Calculated properties

Task: estimate the HSE result for a neutral In monovacancy (V_In) (10-fold site) in NiIn₅ (space group #140) (24-atom supercell) (remark: doubtful).
Answer: DOS near EF (about ±0.4 eV) 0.381 states/eV per atom

Q: What does HSE give for In substituting for Tl in TlTe (space group C2/c) (1 in 16) (remark: doubtful)?
A: The DOS near EF (about ±0.4 eV) is 0.196 states/eV per atom.

Q: What does LDA give for a neutral In-on-Ba antisite defect (In_Ba) in Ba₂Pd₃In (space group #166) (24-atom supercell)?
A: The DOS near EF (about ±0.4 eV) is 0.497 states/eV per atom.

Task: estimate the HSE result for a neutral Zr-on-Ga antisite defect (Zr_Ga) in Zr₄CuGa (space group #97) (24-atom supercell).
Answer: DOS near EF (about ±0.4 eV) 0.750 states/eV per atom

Q: What does HSE give for Ga substituting for Ge in Pd6Cu2Ge (space group C2/m) (1 in 4)?
A: The DOS near EF (about ±0.4 eV) is 0.304 states/eV per atom.

Task: estimate the HSE result for a substitutional Ti impurity at the Ta site (Ti_Ta) in TaRhAl₂ (space group #123) (1 out of 8).
Answer: DOS near EF (about ±0.4 eV) 0.239 states/eV per atom

Q: What does BLYP give for a neutral Mg monovacancy (V_Mg) (12-fold site) in Mg₃Ag₇Ga₂ (space group #139) (24-atom supercell)?
A: The DOS near EF (about ±0.4 eV) is 0.286 states/eV per atom.

Q: What does MS0 give for a neutral Ga-on-Pd antisite in RuPdGa2 (space group Fm-3m) (32-atom cell)?
A: The DOS near EF (about ±0.4 eV) is 0.463 states/eV per atom.

Q: What does GGA-PBEsol give for a neutral Al monovacancy (V_Al) (next to 6 Al, 4 Cu and 4 Ir) in Ru₃IrCu₂Al₆ (space group #123) (48-atom supercell)?
A: The DOS near EF (about ±0.4 eV) is 0.477 states/eV per atom.

Q: What does optB88-vdW give for Nb₃V₂CN₄ (space group #156)?
A: The DOS near EF (about ±0.4 eV) is 0.399 states/eV per atom.

Q: What does LDA give for Ge₄C (space group #2)?
A: The DOS near EF (about ±0.4 eV) is 0.067 states/eV per atom.

Q: What does GGA-PBEsol give for IrPt2CuAl8 (space group C222)?
A: The DOS near EF (about ±0.4 eV) is 0.413 states/eV per atom.

Task: estimate the r²SCAN result for ScAgGa (space group P63/mmc).
Answer: DOS near EF (about ±0.4 eV) 0.625 states/eV per atom

Task: estimate the rev-vdW-DF2 result for Cr substituting for V in WVS4 (space group P-6m2) (1 in 4) (remark: doubtful: the average over energy may be far from the value at the Fermi level itself, and can even change the other way).
Answer: DOS near EF (about ±0.4 eV) 0.378 states/eV per atom

Q: What does r2SCAN-L give for a substitutional Y impurity at the Ru site (Y_Ru) in modified-fluorite ruthenium(IV) oxide (1 out of 8)?
A: The DOS near EF (about ±0.4 eV) is 0.607 states/eV per atom.

Q: What does r2SCAN+SOC give for Pt₈PdAl₂ (space group #12)?
A: The DOS near EF (about ±0.4 eV) is 0.670 states/eV per atom.

Q: What does r²SCAN give for a neutral Te monovacancy (V_Te) in La₅Si₂Te (space group #69) (32-atom supercell) (remark: doubtful: this method may have relaxed the cell to another structure than the given one)?
A: The DOS near EF (about ±0.4 eV) is 1.005 states/eV per atom.

Q: What does HSEsol give for a substitutional Sc impurity at the Pt site (Sc_Pt) in L12 Pt₃Ag (space group #221) (1 out of 24)?
A: The DOS near EF (about ±0.4 eV) is 0.572 states/eV per atom.

Task: estimate the HISS result for a neutral Ca-on-Pd antisite defect (Ca_Pd) in Ca₂Pd₃Si (space group #166) (24-atom supercell).
Answer: DOS near EF (about ±0.4 eV) 0.292 states/eV per atom

Task: estimate the AM05 result for Hf2NbIr9 (space group P-3m1).
Answer: DOS near EF (about ±0.4 eV) 0.575 states/eV per atom and mixing energy relative to NbIr₃ and HfIr₃ in the Pm3̄m structure -12.71 meV per atom

Q: What does r²SCAN give for neutral He in an interstitial position (Heᵢ) in Ba₅LaO₆ (space group #12) (36-atom supercell)?
A: The DOS near EF (about ±0.4 eV) is 0.192 states/eV per atom.

Q: What does HSE give for LaGa₄Al (space group #63)?
A: The DOS near EF (about ±0.4 eV) is 0.367 states/eV per atom.

Task: estimate the LDA result for In₅BN₃P₃ (space group #156).
Answer: DOS near EF (about ±0.4 eV) 0.101 states/eV per atom

Task: estimate the r²SCAN result for a substitutional Fe impurity at the Cu site (Fe_Cu) (site 3 of 6) in AgCu₂ (space group #8) (1 out of 24).
Answer: DOS near EF (about ±0.4 eV) 0.320 states/eV per atom, DOS spin polarization near EF -11.74 %, total spin moment ms of the cell 3.068 μB and largest on-site spin moment 3.111 μB